{"formula": "triclinic (H3O)K2UO2(C2O4)2(HSeO3)·H2O", "sg": "P-1", "xc": "r2SCAN+U", "formation energy [eV per atom]": -1.59}
{"formula": "Sr2AgZn3", "sg": "Fmmm", "xc": "r²SCAN", "formation energy [eV per atom]": -0.26}
{"formula": "Fr2HfTe3O12", "sg": "R-3m", "xc": "r²SCAN", "formation energy [eV per atom]": -1.78}
{"formula": "orthorhombic MgNiIr", "sg": "Imma", "xc": "r²SCAN", "formation energy [eV per atom]": -0.27}
{"formula": "tetragonal La2Fe14C", "sg": "P4_2/mnm", "xc": "r²SCAN", "formation energy [eV per atom]": 0.04}
{"formula": "triclinic C19H14Cl3N2ORh", "sg": "P-1", "xc": "r2SCAN+rVV10", "formation energy [eV per atom]": -0.10}
{"formula": "tetragonal LaRuAl5", "sg": "P4/mmm", "xc": "r²SCAN", "formation energy [eV per atom]": -0.47}
{"formula": "orthorhombic PaCr2B6", "sg": "Immm", "xc": "r²SCAN", "formation energy [eV per atom]": -0.61}
{"formula": "CaMg2Sn2", "sg": "I4/mmm", "xc": "r²SCAN", "formation energy [eV per atom]": -0.41}
{"formula": "trigonal CaAg2Se2", "sg": "P-3m1", "xc": "r²SCAN", "formation energy [eV per atom]": -0.99}
{"formula": "tetragonal Sr3CaMg2", "sg": "P4/mmm", "xc": "r²SCAN", "formation energy [eV per atom]": -0.03}
{"formula": "high-pressure hexagonal Li2CO3", "xc": "r²SCAN", "formation energy [eV per atom]": -1.98, "measured": "Li2CO3 (C2/c): formation enthalpy -1215.9 kJ/mol (298 K)"}
{"formula": "monoclinic Cu2Cr3TaS8", "sg": "Pm", "xc": "r²SCAN", "formation energy [eV per atom]": -0.89}
{"formula": "tetragonal LaCuAlSi2", "sg": "I-4m2", "xc": "r²SCAN", "formation energy [eV per atom]": -0.51}
{"formula": "orthorhombic Rh2IrO6", "sg": "Pnnm", "xc": "r²SCAN", "formation energy [eV per atom]": -0.88}
{"formula": "monoclinic Na2NdPmTe4", "sg": "P2/m", "xc": "r2SCAN+rVV10", "formation energy [eV per atom]": -1.58}
{"formula": "hexagonal Mg4Zn3", "sg": "P6_3/m", "xc": "r²SCAN", "formation energy [eV per atom]": -0.04}
{"formula": "Sc6SnTe5", "sg": "C2/m", "xc": "r2SCAN+rVV10", "formation energy [eV per atom]": -1.23}
{"formula": "tetragonal Y3Sc5", "sg": "P4/mmm", "xc": "r²SCAN", "formation energy [eV per atom]": 0.08}
{"formula": "NaLiCoBr4", "sg": "I-4", "xc": "r2SCAN+U+rVV10", "formation energy [eV per atom]": -1.24}
{"formula": "tetragonal Zr2PdIn", "sg": "P4/mmm", "xc": "r²SCAN", "formation energy [eV per atom]": -0.50}
{"formula": "orthorhombic PdPt4Au2", "sg": "Cmmm", "xc": "r²SCAN", "formation energy [eV per atom]": 0.02}
{"formula": "monoclinic Ba3LaO4", "sg": "C2/m", "xc": "r²SCAN", "formation energy [eV per atom]": -2.86}
{"formula": "LaCmO2Cl2", "sg": "P4mm", "xc": "r²SCAN", "formation energy [eV per atom]": -3.38}
{"formula": "monoclinic La6Co3Zn", "sg": "P2_1/m", "xc": "r²SCAN", "formation energy [eV per atom]": 0.00}
{"formula": "monoclinic TaNbO5", "sg": "P2_1/c", "xc": "r²SCAN", "formation energy [eV per atom]": -2.90}
{"formula": "orthorhombic Fr3PaS4", "sg": "Cmmm", "xc": "r2SCAN+rVV10", "formation energy [eV per atom]": -1.59}
{"formula": "orthorhombic ZnPt(NH3)4(C2O4)2·4H2O", "sg": "Immm", "xc": "r2SCAN+rVV10", "formation energy [eV per atom]": -0.89}
{"formula": "LaB", "sg": "Cmcm", "xc": "r2SCAN+rVV10", "formation energy [eV per atom]": -0.36}
{"formula": "tetragonal SrPt2AlSi", "sg": "P4/nmm", "xc": "r²SCAN", "formation energy [eV per atom]": -1.03}
{"formula": "Mg6MnFeO8", "sg": "P4/mmm", "xc": "r2SCAN+U", "formation energy [eV per atom]": -2.69}
{"formula": "orthorhombic NaLiPdO2", "sg": "Imm2", "xc": "r²SCAN", "formation energy [eV per atom]": -1.31}